First-principles data

According to r2SCAN+rVV10, NbO2(ClO2) in P1, triclinic has a ΔEf of -1.53 eV/atom.